| Formula | Space group | Theory | Remark | Result |
|---|---|---|---|---|
| monoclinic BiTaO₅ | Cc, monoclinic | r²SCAN | - | formation energy -1.9 eV/atom |
| cubic Cr₈Ru₁₆CuAl₇ | Fm3̄m, cubic | r²SCAN | the magnetic order is undecided | max. atomic moment 1.98 μB; spontaneous magnetization 0.01 T; absolute spin polarisation at the Fermi level 16 %; min(E_non-FM) − E_FM -13 meV per magnetic atom |
| tetragonal Na₄LiV₂MnH₁₂ | P4/mmm, tetragonal | r²SCAN+rVV10 | - | formation energy -0.2 eV/atom |
| tetragonal ordered Mg₀.₅Zn₀.₅GeAs₂ | I4̄, tetragonal | r²SCAN+rVV10 | - | magnetic moment per atom 0.0 μB/atom |